{"formula": "dissociation of adsorbed SiH3OC(CH3)(CHC(CH3)(O)) into acac* and SiH3* on Rh(111)", "case": "acac: acetylacetonate", "xc": "RPBE//rev-vdW-DF2", "remark": "a lower, chelated state may have been missed; the barrier may be far too high, as the path may not begin at the reactant's lowest pose; it probably has a faster way to split; no saddle was found on the path; a reactant or product has no intact minimum; further bonds break past the saddle; the reactant is unbound in this method, so this means little; the top lies below the separated reactants or products", "activation energy along the proposed path, from the adsorbed reactant [eV]": -0.13}
{"formula": "surface decomposition of AlH(CH3)2Br* to Al(CH3)2Br* + H* on the Al termination of Al3Ti(110)", "xc": "RPBE//rev-vdW-DF2", "remark": "this method puts whole depositions too far uphill; an adsorbate has partly split", "energy of reaction with all species adsorbed separately [eV]": 0.08}
{"formula": "orthorhombic AlLuPt", "sg": "Pnma", "case": "r2SCAN-optimized geometry with lattice parameters b < a < c", "xc": "DFT-r2SCAN", "G/A (ballistic) across (111) [×10¹⁵ S/m²]": 0.434}
{"formula": "hydrogen interstitial defect in a-Ga-Zn-O, Ga/Zn = 5/1", "case": "independent structural model 4 with 174 atoms", "xc": "DD-PBE0 + transition-state theory with r2SCAN prefactors", "remark": "a learned potential made the glass; the activation energy is too high, to judge by measurements", "diffusion activation energy of the defect (charge state +1, 100–400 °C) [eV]": 1.63, "log₁₀(D₀ / cm² s⁻¹) for charge state +1, 100–400 °C": -0.8}
{"formula": "hexagonal Ru", "sg": "P63/mmc", "case": "H at a vacancy trap site, H adjacent to 3 Ru", "xc": "DFT-r2SCAN", "closest H-Ru contact [Å]": 1.85, "distance from H to the nearest ideal Ru lattice site (vacant) [Å]": 1.15}
{"formula": "gaseous RuOF", "case": "name: fluorooxoruthenium", "xc": "r2SCAN-D4//ωB97X-D3(BJ)", "remark": "not checked against measurements; a ground state's spin is unsure", "vertical IP [eV]": 9.25, "first adiabatic ionization energy [eV]": 9.21, "vertical electron affinity EA_v [eV]": 1.86, "adiabatic electron affinity (AEA) [eV]": 2.15, "vertical detachment energy of the anion [eV]": 2.66}
{"formula": "near-interface dangling-bond defect on a Si atom bonded to three O atoms, in SiO2 on the polar (0001)/(000-1) surfaces of 4H-SiC", "case": "4.6 Å into the amorphous SiO2 from interface 1, the Si face, (0001), of 4H-SiC against SiO2, total charge 0, reaction: Si-H + NH3 → Si-NH2 + H2", "xc": "DFT-r2SCAN", "remark": "one path at one site in one model; an end point may not be fully relaxed; the path dips below its start; not checked against measurements", "forward reaction barrier [eV]": 1.87, "energy of reaction (final minus initial state) [eV]": -0.49}
{"formula": "orthorhombic AlNZr3", "sg": "Cmcm", "case": "crystal structure from r2SCAN, cell edges a, c, b in order of increasing length", "xc": "HSE06 + Boltzmann transport with a constant relaxation time", "remark": "the same calculation in r2SCAN missed its lab check on Hall coefficients for a constant mean free path; so anisotropic that a polycrystal's value can lie far from the mean", "weak-field ordinary Hall coefficient at 295 K with the magnetic field along the a axis [×10⁻¹⁰ m³/C]": 14.8, "low-field Hall coefficient R_0 for H ∥ b at T = 295 K [×10⁻¹⁰ m³/C]": 0.810, "ordinary weak-field Hall coefficient at 295 K with the field along the c axis (negative for electron-like carriers) [×10⁻¹⁰ m³/C]": -3.35, "direction-averaged ordinary low-field Hall coefficient R_H at 295 K (negative for electrons) [×10⁻¹⁰ m³/C]": 4.09}
{"formula": "P_Se point defect in suspended monolayer 1T-ZrSe2", "xc": "DFT-HSE06", "thermodynamically stable charge state with the Fermi level at mid-gap [e]": -1, "highest accessible stable charge state q [e]": 1, "lowest stable charge state [e]": -1}
{"formula": "the gas-phase dissociative ionization e⁻ + TeF2 → TeF⁺ + F + 2 e⁻", "xc": "CCSD(T)//ωB97X-D3(BJ)", "remark": "not checked against measurements", "0 K thermochemical threshold energy [eV]": 12.82}
{"formula": "zinc and titanium co-doped zinc blende Al0.67Sc0.33N, 4.17 at.% Zn and 4.17 at.% Ti on the cation sublattice", "case": "no applied stress, one SQS realization with cell contents Al28Sc16Ti2Zn2N48", "xc": "HSE06 on r2SCAN+rVV10 geometries", "remark": "this method missed its lab check", "theoretical E_gap (counting any defect levels) [eV]": 3.31}
{"formula": "amorphous Ga2O3 (a-Ga2O3)", "case": "Ga atom (neighbours O at 1.82, 1.90, 1.99, 2.00 and 2.01 Å; nearest metal Ga at 2.89 Å; 2.43 Å from the defect) at interstitial H (charge +1; as a hydroxyl; nearest metals Ga at 2.4 Å, Ga at 2.5 Å, Ga at 2.6 Å, Ga at 2.6 Å and Ga at 2.7 Å)", "xc": "LAK on r2SCAN geometries", "remark": "such values missed their lab check; a learned potential made the glass", "quadrupole interaction constant C_Q of the ⁷¹Ga nucleus [MHz]": -13.5, "asymmetry η_Q of the quadrupole coupling tensor": 0.42}
{"formula": "silicon–hydrogen bond hydrolysis in SiF3-H by liquid water", "case": "3 additional explicit water molecules, pure water, associative mechanism", "xc": "LC-ωPBE-D3(BJ)/SMD//B3LYP-D4", "remark": "this method missed its lab check; in ωB97M-V/SMD it lies below a neighboring minimum, so is no barrier from that side", "Gibbs free energy of the second transition state (H transfer) relative to the separated reactants at 25 °C [kJ mol⁻¹]": -0.2}
{"formula": "the gas-phase dissociation SiCl3(NCO)⁺ → SiCl2(NCO) + Cl⁺", "xc": "ωB97M-V//ωB97X-D3(BJ)", "remark": "not checked against measurements", "0 K dissociation energy [eV]": 6.67}
{"formula": "gas-phase ion-pair formation e⁻ + SiCl2(NHMe2) → SiCl(NHMe2)⁺ + Cl⁻ + e⁻", "xc": "ωB97M-V//ωB97X-D3(BJ)", "remark": "not checked against measurements", "0 K thermochemical threshold energy [eV]": 6.74}
{"formula": "exchange reaction NbBr5(g) + AlH3(g) → NbHBr4(g) + AlH2Br(g)", "xc": "ωB97M-V//ωB97X-D3(BJ)", "remark": "not checked against measurements", "enthalpy change of the reaction at 298 K [kJ mol⁻¹]": -75.7, "ΔG_r at 1 bar and 100 °C [kJ mol⁻¹]": -86.0, "ΔG_r at 1 bar and 200 °C [kJ mol⁻¹]": -88.9, "ΔG_r at 1 bar and 300 °C [kJ mol⁻¹]": -91.8, "ΔG_r at 1 bar and 400 °C [kJ mol⁻¹]": -94.6}
{"formula": "ZB AsGa", "case": "gallium vacancies, -3 charge state, excluding phonon scattering by free carriers", "xc": "PBEsol (partly with r2SCAN force constants) + T-matrix and Boltzmann transport", "remark": "the same calculation in r2SCAN missed its lab check on dopants that give free carriers; the defect's scattering is probably a little low; the change in the bonds probably reaches beyond the atoms calculated; from a small supercell, whose images affect the defect strongly; a lower structure may have been missed; this charge state may not be the stable one", "κ_lat(300 K) at a defect concentration of 1×10¹⁷ cm⁻³ [W/mK]": 35.8, "lattice thermal conductivity (LTC) with 1 × 10^18 defects/cm^3 at T = 300 K [W/mK]": 35.0, "κ_lat(300 K) at a defect concentration of 1×10¹⁹ cm⁻³ [W/mK]": 29.5, "κ_L at 300 K with 1 × 10²⁰ defects/cm³ [W/mK]": 15.6, "300 K lattice thermal conductivity at a defect density of 1E21 cm-3 [W/mK]": 5.59}
{"formula": "a free-standing (010) film of 6 cation layers cut from monoclinic (P21/c) ZrO2", "case": "with 1 NH3 taken up on each face per 27 Å² cell", "xc": "r2SCAN+rVV10", "remark": "not checked against measurements", "layer-resolved ECoN averaged over both slab faces, cation layer 1 from the surface": 6.2, "layer-resolved ECoN averaged over both slab faces, cation layer 2 from the surface": 6.7, "layer-resolved ECoN averaged over both slab faces, cation layer 3 from the surface": 6.8}
{"formula": "amorphous Ga-Zn-O with Ga:Zn = 1:1", "case": "Ga atom (bonded to 4 O at 1.84 to 1.90 Å), defect-free, melt-quenched sample 1", "xc": "r2SCAN with semicore states", "remark": "such values missed their lab check; a learned potential made the glass", "quadrupole interaction constant C_Q of the ⁷¹Ga nucleus [MHz]": 8.2}
{"formula": "alpha-N4Si3", "case": "Al substituting for Si, Wyckoff position 6c, coordinated by 4 N at an average distance of 1.73 Å", "xc": "DD-RSH-CAM", "remark": "a lower state may be missing; this method missed its lab check on levels", "E_ZPL (electron capture, initial charge 0) [eV]": 5.85, "reorganization energy for electron capture by the q = 0 defect [eV]": 1.00, "mean phonon energy ħω for electron capture at q = 0 [meV]": 90, "lower bound on the Huang–Rhys factor S for electron capture in charge state 0": 11.1, "classical barrier for nonradiative electron capture in the 0 charge state [eV]": 5.86, "luminescence band maximum for radiative capture of an electron by the defect with charge 0 [eV]": 4.85}
{"formula": "free-standing Hf0.5Zr0.5O2 slab (parent phase: tetragonal P42/nmc, orientation: (001), cation layers: 6)", "case": "indices based on a 3.6 × 3.6 × 5.2 Å unit cell, layered Hf/Zr ordering, bare surfaces", "xc": "r2SCAN+rVV10", "remark": "the same calculation in HSE06 missed its lab check; the k-mesh can miss a band edge", "depth of the bulk valence band maximum below the average of the two surface vacuum levels [eV]": 8.22}
{"formula": "gas-phase reaction BH2N(C(CH3)(NCH3))(CH3) → BH2N(C(CH3)(N))(CH3) + CH3", "xc": "r2SCAN-D4//PBE0-D3(BJ)", "remark": "not checked against measurements", "reaction enthalpy Δ_rH at T = 298 K [kJ mol⁻¹]": 292.8}
{"formula": "c-Si", "case": "pair made of the N interstitial and the N interstitial, charge 0, C2h symmetry, local vibrational mode: the 5th highest of 8, mostly of atoms other than the defect's N and N", "xc": "DFT-r2SCAN", "¹⁴N → ¹⁵N isotope shift of the harmonic frequency with both defect N atoms substituted [cm^-1]": -1.5}
{"formula": "amorphous In-Ga-Zn oxide (In:Ga:Zn = 1:4:1)", "case": "In atom (neighbours O at 2.09, 2.11, 2.13, 2.17 and 2.22 Å; nearest metal Ga at 3.08 Å; 2.53 Å from the defect) at an O vacancy (charge +1; the missing O was bonded to 1 In and 3 Ga; nearest metals Ga at 1.8 Å, Ga at 2.1 Å, Ga at 2.5 Å, In at 2.5 Å and Ga at 3.2 Å)", "xc": "DFT-r2SCAN", "remark": "not checked against measurements; a learned potential made the glass; this method's Ga and In couplings were 30 to 70% too small in two measured radicals; the isotropic part lacks core polarization; this form is never the stable one in HSE06", "A_iso(¹¹⁵In) [MHz]": 22.5, "principal value of A(¹¹⁵In) with the smallest magnitude [MHz]": 21.7, "¹¹⁵In hyperfine coupling tensor principal component (intermediate in magnitude) [MHz]": 22.6, "A_max(¹¹⁵In) (hyperfine principal value of largest magnitude) [MHz]": 23.3}
{"formula": "S adsorbed on clean Al(111), coverage 14.5 nm⁻²", "case": "in-plane supercell area: 0.83 nm2", "xc": "r2SCAN+rVV10", "remark": "a rebuilt layer, which a real surface needn't reach", "mean atoms-in-molecules (AIM) charge by Bader partitioning for added S with Al coordination number 3 [e]": -1.59, "mean bonded S-Al interatomic distance, added S attached to 3 Al [Å]": 2.344}
{"formula": "clean W(110) surface", "case": "reaction MoCl5 → MoCl4* + Cl* at a full inhibitor layer of trichloro(propyl)silane (bound by Si(nPr)Cl3 → SiC3H7* + 3 Cl*; 1.3 per nm²), 1.48 nm² periodic slab, gas held at 10 Pa", "xc": "transition-state theory on rev-vdW-DF2//r2SCAN+rVV10", "remark": "not checked against measurements; from a constrained structure, not a true saddle; its electronic state is in doubt; other bonds change too; the inhibitors move aside, over an unknown barrier; with estimated vibrations", "log10(k_rev/s⁻¹) at 400 °C": 11.0}
{"formula": "tetragonal (P42/nmc) HfO2 doped with 12.5 at.% Ti (cation basis)", "case": "no applied stress, one SQS realization with cell contents Hf28Ti4O64", "xc": "r2SCAN+rVV10", "remark": "this method missed its lab check; the tetragonal cell is distorted, and is tetragonal only on average", "relative energy (polar Pca2_1 phase = 0) [meV per formula unit]": 40.6}
{"formula": "(2,4-dimethylpentadienyl)(ethylcyclopentadienyl)ruthenium adsorbed on bare TiN(100)", "case": "not dissociated, surface concentration 0.86E14 cm-2", "xc": "vdW-DF2", "remark": "the same calculation in r2SCAN+rVV10 missed its lab check", "adsorption energy, defined as E(adsorbate/surface) − E(surface) − E(free adsorbate) [eV]": -0.74}
{"formula": "the gas-phase dissociative electron attachment e⁻ + MnBr(CO)5 → Mn(CO)5⁻ + Br", "xc": "r2SCAN-D4//ωB97X-D3(BJ)", "remark": "not checked against measurements; the double hybrid and the other functionals disagree", "0 K thermochemical threshold energy [eV]": -0.10}
{"formula": "Mo_3 on tetragonal W2N (β-Mo2N type), clean (001) surface", "xc": "DFT-PBEsol", "remark": "the surface is metastable, as it has a lower form; the same calculation in r2SCAN+rVV10 missed its lab check; reactions weren't searched for, so a lower one may exist", "energy of the surface-bond-breaking configuration relative to the lowest-energy intact configuration [eV]": -1.68}
{"formula": "amorphous In-Ga oxide (In:Ga = 1:2)", "case": "O atom (bonded to 3 Ga; 3.30 Å from the defect) at interstitial H (charge +1; as a hydroxyl; nearest metals Ga at 2.5 Å, Ga at 2.5 Å, Ga at 2.7 Å, Ga at 3.3 Å and Ga at 3.5 Å)", "xc": "HSE06 on r2SCAN geometries", "remark": "such values missed their lab check; a learned potential made the glass", "¹⁷O quadrupolar coupling constant C_Q [MHz]": -6.27}
{"formula": "the gas-phase reaction MoOCl4 + Si(NH2)(OSiH3)3 → Mo(OSi(OSiH3)3)(NH2)Cl4", "case": "second reactant: a molecular model of an amino group on oxide; surface modeled: silicon oxynitride", "xc": "ωB97X-D3(BJ)", "Mo Hirshfeld charge (first reactant) [e]": 0.82, "Si–N bond length (reacting bond, second reactant) [Å]": 1.70, "Mayer bond order in reactant 2 of the Si–N bond involved in the reaction": 1.31, "second reactant's Hirshfeld charge on the reaction-site silicon atom [e]": 0.58}